{"formula": "MnMoO4", "sg": "I41md", "xc": "r2SCAN+U", "largest atomic moment [μB]": 3.48, "magnetisation [T]": 0.90, "size of the spin polarisation at Fermi level [%]": 100, "lead of parallel spins over the best other order [meV per magnetic atom]": 23.7}
{"formula": "MgNi3O6", "sg": "R3, #146", "xc": "r2SCAN+U", "largest atomic moment [μB]": 1.58, "magnetisation [T]": 0.25, "lead of parallel spins over the best other order [meV per magnetic atom]": 11}
{"formula": "VICl", "sg": "P213, #198", "xc": "r2SCAN+U+rVV10", "largest atomic moment [μB]": 2.58, "magnetisation [T]": 0.48, "lead of parallel spins over the best other order [meV per magnetic atom]": 6.5}
{"formula": "perovskite BaUS3", "xc": "DFT (r2SCAN)", "largest atomic moment [μB]": 1.89, "magnetisation [T]": 0.16}
{"formula": "MnZnSb", "sg": "R3m, #160", "xc": "DFT (r2SCAN)", "largest atomic moment [μB]": 3.87, "magnetisation [T]": 0.00, "size of the spin polarisation at Fermi level [%]": 0.0, "lead of parallel spins over the best other order [meV per magnetic atom]": -88.7}
{"formula": "Rh3Zn", "sg": "Pm-3n, #223", "xc": "DFT (r2SCAN)", "largest atomic moment [μB]": 0.69, "magnetisation [T]": 0.43, "size of the spin polarisation at Fermi level [%]": 26, "lead of parallel spins over the best other order [meV per magnetic atom]": 3}
{"formula": "Rb2TlMgF6", "sg": "Fm-3m", "xc": "r2SCAN+U", "largest atomic moment [μB]": 0.22, "magnetisation [T]": 0.00, "lead of parallel spins over the best other order [meV per magnetic atom]": -26}
{"formula": "NaBaCoFeO4", "sg": "Pc", "xc": "DFT (r2SCAN)", "largest atomic moment [μB]": 3.47, "magnetisation [T]": 0.00, "lead of parallel spins over the best other order [meV per magnetic atom]": -186}
{"formula": "KNaCoFe2O5", "sg": "P21", "xc": "DFT (r2SCAN)", "largest atomic moment [μB]": 3.49, "magnetisation [T]": 0.00, "lead of parallel spins over the best other order [meV per magnetic atom]": -260}
{"formula": "EuIBr", "sg": "P3m1, #156", "xc": "r2SCAN+rVV10", "remark": "the magnetic order is undecided", "largest atomic moment [μB]": 6.90, "magnetisation [T]": 0.69, "lead of parallel spins over the best other order [meV per magnetic atom]": 0.0}
{"formula": "Fe5CoB2", "sg": "C2/m", "xc": "DFT (r2SCAN)", "largest atomic moment [μB]": 2.97, "magnetisation [T]": 2.12, "size of the spin polarisation at Fermi level [%]": 16, "lead of parallel spins over the best other order [meV per magnetic atom]": 52}
{"formula": "Ca2GdRuO6", "sg": "C2/m", "xc": "DFT (r2SCAN)", "largest atomic moment [μB]": 6.81, "magnetisation [T]": 0.00, "lead of parallel spins over the best other order [meV per magnetic atom]": -32}
{"formula": "Li5Cu2O7(O2)3", "sg": "P1, #1", "xc": "DFT (PBE)", "largest atomic moment [μB]": 0.41, "magnetisation [T]": 0.05, "size of the spin polarisation at Fermi level [%]": 3, "lead of parallel spins over the best other order [meV per magnetic atom]": -2}
{"formula": "YFeO2", "sg": "R-3m, #166", "xc": "r2SCAN+U", "largest atomic moment [μB]": 2.79, "magnetisation [T]": 0.00, "lead of parallel spins over the best other order [meV per magnetic atom]": -17}
{"formula": "Cs5GdS4", "sg": "P-42m, #111", "xc": "DFT (PBE)", "largest atomic moment [μB]": 6.91, "magnetisation [T]": 0.15, "lead of parallel spins over the best other order [meV per magnetic atom]": 0.0}
{"formula": "K2NiI6", "sg": "P4/mnc, #128", "xc": "r2SCAN+rVV10", "largest atomic moment [μB]": 0.92, "magnetisation [T]": 0.07}